ωB97M-V//r²SCAN+rVV10 gives the reaction In* + 3 F* + 2 HNMe2(g) → In vacancy + InF(NMe2)2(g) + 2 HF(g) at a top In atom (originally bonded to 6 F) on (011̄2) facet of InF₃ (cell area 1.17 nm²) (remark: r2SCAN+rVV10 missed its lab check on which materials etch) an overall energy of reaction per atom etched of 5.84 eV.

ωB97M-V//ωB97X-D3(BJ) predicts that the gas-phase dissociative electron attachment e⁻ + GeH2I2 → GeH2I⁻ + I (remark: not checked against measurements) has a minimum energy thermochemically required for the reaction at 0 K of 0.06 eV.

ωB97M-V//ωB97X-D3(BJ) predicts that the gas-phase EI fragmentation InO(OH) + e⁻ → [In(OH)]⁺ + O + 2e⁻ (remark: not checked against measurements) has a minimum energy thermochemically required for the reaction at 0 K of 11.33 eV.

r²SCAN gives a complex of nitrogen substituting for carbon and phosphorus substituting for silicon in 4H-SiC (minimum-energy configuration at every charge state) (remark: not checked against measurements) a minimum principal component of the elastic dipole tensor for q = 0 (positive = expansive) of -4.5 eV, a P2 (q = 0), elastic dipole tensor eigenvalue with P1 ≤ P2 ≤ P3 (positive for expansion) of -3.8 eV and a largest principal value of the elastic dipole tensor in charge state 0 (positive for lattice expansion) of 10.1 eV.

ωB97M-V//r²SCAN+rVV10 gives the reaction Ni* + F* + Hacac(g) → Ni(acac)* + HF(g) at a top Ni atom (originally bonded to 5 F) on NiF2(110) (1.20 nm² cell) (remark: not checked against measurements) a reaction energy of the ligand uptake step of -0.74 eV.

CCSD(T)//ωB97X-D3(BJ) gives gaseous GeMe2 (name: dimethylgermanium) (remark: not checked against measurements; a structure keeps a stray imaginary mode) a vertical ionization energy of 8.39 eV, an adiabatic IP of 7.96 eV, an electron affinity at the fixed neutral geometry of 0.46 eV and an EA_ad of 0.54 eV.

ωB97M(2) with measured sublimation enthalpies gives the reaction Ru(C2H5)Cp(CO)2(g) + 2/5 chd(g) → Ru(s) + 14/15 C6H6(g) + 19/10 C2H4(g) + 2 CO(g) (chd: 1,3-cyclohexadiene) (remark: the same calculation in ωB97M-V missed its lab check) a reaction enthalpy ΔH at T = 298 K of 1.78 eV.

transition-state theory on PBE0-D3(BJ) gives the gas-phase reaction SiH3(SH) → SiH2 + H2S (remark: not checked against measurements; the saddle lies below the separated products) a log10 k∞ (s⁻¹) at 200 °C of -14.6, a log10 k∞ (s⁻¹) at 300 °C of -9.1 and a log10 k∞ (s⁻¹) at 400 °C of -5.7.

transition-state theory on optB88-vdW//r²SCAN+rVV10 predicts that bis(ethylcyclopentadienyl)ruthenium adsorbed on a full inhibitor layer of pyridine (bound by pyridine → C5H4N* + ½ H2; 4.7 per nm²) on bare tungsten(110) (1.48 nm² supercell, gas pressure 10 Pa) (remark: not checked against measurements; with estimated vibrations) has a log10 θeq of the intact molecule at 250 °C, neglecting reactions of -6.6.

r²SCAN predicts that a Zn atom (bonded to 4 O; 3.32 Å from the defect) at an O vacancy (charge +2; the missing O was bonded to 1 In, 1 Ga and 1 Zn; nearest metals Zn at 2.2 Å, In at 2.2 Å, Ga at 2.3 Å, Zn at 3.3 Å and In at 3.4 Å) in amorphous In-Ga-Zn oxide (In:Ga:Zn = 4:2:3) (remark: not checked against measurements; a learned potential made the glass; without the cell's charged background, about 0.2 eV higher per unit of positive charge; with the core hole its sign may differ) has an initial-state Zn 1s core-level binding energy shift relative to the Zn average in the defect-free film of 0.26 eV and an initial-state ΔBE(Zn 1s) vs. the same atom without the defect of 0.08 eV.

rev-vdW-DF2//r²SCAN+rVV10 predicts that the ligand transfer F* + SiCl4 → Cl* + SiFCl3, which hands Cl to a top In atom (originally bonded to 3 O and 3 F) on In₂O₃(111) (bixbyite, Ia-3, fluorinated surface, 3.4 F/nm²) (cell area 1.78 nm²) (remark: not checked against measurements) has a ΔE_ads before reaction (negative if bound) of -0.36 eV, an overall reaction energy, separated reactants to separated products of -0.84 eV, an energy of the adsorbed products relative to the separated reactants, before desorption of -1.23 eV and a desorption energy of the volatile product of 0.39 eV.

rev-vdW-DF2 predicts that Mo(111) with adsorbed NH₃ has a vibrational zero-point energy change accompanying adsorption of 0.09 eV, a net adsorbate charge (Bader partitioning of the electron density) of 0.04 e, a Δφ on adsorption at 1.2 nm² per adsorbate of -0.63 eV and a highest-frequency harmonic mode of the adsorbate of 3438 1/cm.

HSE06 on r²SCAN geometries gives an O atom (of a hydroxyl; neighbours Ga at 1.91 Å (which has 4 O), Zn at 2.08 Å (5 O), In at 2.57 Å (6 O); H at 0.997 Å; 1.0 Å from the defect) at interstitial H (charge +1; as a hydroxyl; nearest metals Ga at 2.3 Å, Ga at 2.5 Å, Zn at 2.7 Å, Ga at 3.3 Å and In at 3.3 Å) in amorphous indium gallium zinc oxide with an atomic ratio of In:Ga:Zn = 2:1:2 (remark: such values missed their lab check; a learned potential made the glass; includes a lasting rearrangement of the glass) an electric quadrupole coupling constant C_Q of the O-17 nucleus of -4.48 MHz and an EFG asymmetry parameter η of 0.63.

r²SCAN+rVV10 gives bis(ethylcyclopentadienyl)ruthenium adsorbed on a full inhibitor layer of pivalic acid (bound by tBuCOOH → C5H9O2* + ½ H2; 3.4 per nm²), less one molecule per cell, on bare copper(111) (supercell area of 1.48 nm²) (remark: the inhibitors move aside, over an unknown barrier) a shortest distance from the molecule's C to the surface's Cu of 2.71 angstrom, a vertical position of the precursor's Ru atom relative to the topmost non-hydrogen atom of the unperturbed layer, positive above of -0.1 angstrom and a sum of the Bader net atomic charges over the adsorbed molecule of 0.03 e.

r²SCAN with semicore states gives a Ga atom (bonded to 4 O at 1.81 to 1.95 Å) in amorphous InGaZnO4 of low density (5.53 g/cm³) (defect-free, quenched sample 2) (remark: such values missed their lab check; a learned potential made the glass) a ⁷¹Ga quadrupolar coupling constant C_Q of 20.0 MHz.

GGA-PBEsol predicts that interstitial chlorine in zinc-blende InP (in the most stable geometry along its diffusion pathway) (remark: the same calculation in r2SCAN missed its lab check) has an Ω_rel for q = +1 with EF at the valence-band maximum of 24.8 Å³ and a relaxation volume for q = +1, EF at the CBM of 37.6 Å³.